DFT results

r2SCAN run on FeNi3Ir2 intermetallic (P-1) finished: nearest-neighbour Fe–Ni distance = 2.53 angstrom, shortest Ni–Ni distance = 2.53 angstrom, nearest-neighbour Ni–Ir distance = 2.54 angstrom
r2SCAN run on AgGaSiO4 (I-4) finished: nearest-neighbour Si–O distance = 1.63 angstrom, nearest-neighbour Ga–O distance = 1.83 angstrom, nearest-neighbour Ag–O distance = 2.39 angstrom
r2SCAN+rVV10 run on yttrium bismuth antimonide (Y6Bi5Sb) (C2/m) finished: nearest-neighbour Y–Sb distance = 3.11 angstrom, nearest-neighbour Y–Bi distance = 3.14 angstrom
r2SCAN run on Ni12CuZn3 (P4/mmm) finished: nearest-neighbour Ni–Cu distance = 2.47 angstrom, shortest Ni–Ni distance = 2.47 angstrom, nearest-neighbour Ni–Zn distance = 2.49 angstrom
r2SCAN run on Mg2Ni5B2As (P4/mbm) finished: nearest-neighbour Ni–B distance = 2.06 angstrom, nearest-neighbour Mg–B distance = 2.49 angstrom, nearest-neighbour Ni–As distance = 2.49 angstrom
r2SCAN run on ScMgZrIr intermetallic (F-43m) finished: nearest-neighbour Mg–Zr distance = 2.90 angstrom, nearest-neighbour Sc–Ir distance = 2.90 angstrom, nearest-neighbour Sc–Mg distance = 2.90 angstrom
r2SCAN run on strontium phosphide (Sr5P9) (Fdd2) finished: shortest P–P distance = 2.18 angstrom, nearest-neighbour Sr–P distance = 3.02 angstrom
r2SCAN run on Ca2CuAu2 intermetallic (Immm) finished: nearest-neighbour Cu–Au distance = 2.63 angstrom, nearest-neighbour Ca–Au distance = 3.04 angstrom
r2SCAN+rVV10 run on C16H28N2O5 (P1) finished: nearest-neighbour H–O distance = 0.97 angstrom, nearest-neighbour C–H distance = 1.08 angstrom, nearest-neighbour C–O distance = 1.23 angstrom, nearest-neighbour C–N distance = 1.33 angstrom
r2SCAN run on cesium silver beryllium fluoride (CsAgBe2F6) (C2/c) finished: nearest-neighbour Be–F distance = 1.51 angstrom, nearest-neighbour Ag–F distance = 2.38 angstrom, nearest-neighbour Cs–F distance = 2.96 angstrom
r2SCAN run on Sr3In6Sn5 intermetallic (Pmmn) finished: nearest-neighbour In–Sn distance = 2.88 angstrom, nearest-neighbour Sr–Sn distance = 3.50 angstrom
r2SCAN run on Er5Rh4Ge10 (P4/mbm) finished: nearest-neighbour Rh–Ge distance = 2.42 angstrom, shortest Ge–Ge distance = 2.44 angstrom, nearest-neighbour Er–Ge distance = 2.89 angstrom
r2SCAN run on CoNi2RhIr intermetallic (P2_1/m) finished: nearest-neighbour Co–Ni distance = 2.46 angstrom, nearest-neighbour Ni–Rh distance = 2.47 angstrom, nearest-neighbour Ni–Ir distance = 2.56 angstrom
r2SCAN+rVV10 run on CaPdBi3 intermetallic (Amm2) finished: nearest-neighbour Pd–Bi distance = 2.80 angstrom, nearest-neighbour Ca–Pd distance = 3.13 angstrom
r2SCAN run on indium titanium oxide (In2Ti2O7) (C2/m) finished: nearest-neighbour Ti–O distance = 1.80 angstrom, nearest-neighbour In–O distance = 2.12 angstrom
r2SCAN run on Ba3Mg4Au4 intermetallic (I-43m) finished: nearest-neighbour Mg–Au distance = 2.70 angstrom, nearest-neighbour Ba–Au distance = 3.50 angstrom
r2SCAN run on YTi2Ni9 intermetallic (P4/mmm) finished: nearest-neighbour Ti–Ni distance = 2.48 angstrom, shortest Ni–Ni distance = 2.50 angstrom, nearest-neighbour Y–Ni distance = 2.59 angstrom
r2SCAN run on strontium lanthanum tantalum oxide (Sr3LaTa3O12) (R3m) finished: nearest-neighbour Ta–O distance = 1.88 angstrom, nearest-neighbour La–O distance = 2.43 angstrom, nearest-neighbour Sr–O distance = 2.58 angstrom
r2SCAN run on Ba5Rh3 intermetallic (P6_3/mcm) finished: nearest-neighbour Ba–Rh distance = 3.00 angstrom
r2SCAN+U run on copper iron fluoride (Cu2FeF6) (P2_1/c) finished: nearest-neighbour Cu–F distance = 1.88 angstrom, nearest-neighbour Fe–F distance = 1.99 angstrom
r2SCAN run on Ca2Ni2Sn intermetallic (Cmmm) finished: shortest Ni–Ni distance = 2.33 angstrom, nearest-neighbour Ni–Sn distance = 2.67 angstrom, nearest-neighbour Ca–Ni distance = 2.95 angstrom
r2SCAN run on magnesium tantalum boride (MgTa2B6) (P6/mmm) finished: shortest B–B distance = 1.76 angstrom, nearest-neighbour Mg–B distance = 2.43 angstrom, nearest-neighbour Ta–B distance = 2.44 angstrom
r2SCAN run on calcium ruthenium gold nitride (Ca2RuAuN) (P4/mmm) finished: nearest-neighbour Ru–N distance = 1.88 angstrom, nearest-neighbour Ca–N distance = 2.51 angstrom, nearest-neighbour Ca–Au distance = 3.13 angstrom
r2SCAN run on YMg5In6 (Immm) finished: nearest-neighbour Mg–In distance = 3.10 angstrom, nearest-neighbour Y–In distance = 3.20 angstrom